Computed values

- In-Ga-Zn oxide (amorphous, 10:1:1 metal atomic ratio), O atom (bonded to 4 In; 3.34 Å from the defect) at interstitial H (charge -1; as H on metal; nearest metals In at 1.8 Å, In at 2.1 Å, In at 2.8 Å, In at 2.8 Å and In at 2.8 Å): DFT-r2SCAN (remark: such values missed their lab check; a learned potential made the glass; usually not the lowest form at this charge) ¹⁷O quadrupole coupling constant (C_Q) 0.99 MHz, quadrupolar asymmetry parameter η_Q 0.39
- gas-phase dissociative ionization e⁻ + TiCl(OMe) → Ti(OMe)⁺ + Cl + 2 e⁻: B2GP-PLYP-D3(BJ)//ωB97X-D3(BJ) (remark: not checked against measurements) thermochemical threshold E_th(0 K) 11.36 eV